Simulation summary

Formula & Space group & Theory & dE_g/d(ln V) (HSE06) [eV] & Pressure coefficient of the HSE06 band gap [meV per GPa] \\
\hline
Ge$_3$SiO$_8$ & P3$_2$21, no. 154 & HSE06, on r2SCAN's cells & -1.90 & 45.8 \\